Computed values

We ran r2SCAN on a vacancy of O next to a vacancy of O in cubic Y2O3 (Ia-3) (charge 0) (remark: such values missed their lab check, which had only other elements) and found that its initial-state Y 3d binding-energy shift from the perfect crystal (one atom 1.7 Å from the defect's centre) is 0.00 eV, its initial-state Y 3d binding-energy shift from the perfect crystal (mean over 2 atoms 3.0 Å from the defect's centre, the lower in value of 2 sorts there) is -0.07 eV, its initial-state Y 3d binding-energy shift from the perfect crystal (mean over 2 atoms 3.0 Å from the defect's centre, the higher in value of 2 sorts there) is 0.06 eV, its initial-state Y 3d binding-energy shift from the perfect crystal (mean over 2 atoms 3.8 Å from the defect's centre) is -0.05 eV and its initial-state Y 3d binding-energy shift from the perfect crystal (one atom 5.4 Å from the defect's centre) is -0.06 eV.